[r2SCAN+rVV10] cubic cesium manganese chloride, Fe replacing Mn (Fe_{Mn}), sublattice concentration 1/8 (remark: doubtful: the run may have ended in a false, metastable or unconverged electronic or spin state): substitutional energy = 2.2 eV
[DFT-LDA] Y₂Sb (P4/nmm), (100) facet, 6.6 Å thick film: electronic density of states near the Fermi level (within about 0.2 eV) = 1.236 states/eV per atom
[PBEsol+DMFT] Fe6Ga2B (P-62m): largest long-lived d-shell local moment in the paramagnetic state = 1.684 μ_B, largest instantaneous d-electron local moment = 2.255 μ_B
[PET-MAD-S 1.6 (machine-learned potential)] AlGaIn₄Sb₆ (P3m1): elastic stiffness c44 = 20.20 GPa, ν_H = 0.282, Vickers hardness H_V from an empirical formula = 3.446 GPa
[DFT-LDA] Al₃Ag₇Ca₂ (P2/m), neutral antisite Ag on the Al sublattice (Ag_{Al}) (next to 7 Ag and 1 Al), supercell size: 24 atoms, reference: pure elements (remark: doubtful: it includes the strain energy of another functional's geometry): formation enthalpy = 0.5 eV
[HSE06 hybrid DFT] Ta₂Ti₂C₃ (C2/m), (001) facet, 10.4 Å thick film: calculated energy band gap = 0.0 eV
[BLYP] Zn2ZrGe2 (Cmcm), (110) surface, 11.2 Å film: calculated energy band gap = 0.0 eV
[HSE06 hybrid DFT] ordered CdS₀.₈Se₀.₂ (R3̄m) (remark: doubtful: it includes the strain energy of another functional's geometry): ΔH_f = -0.6 eV/atom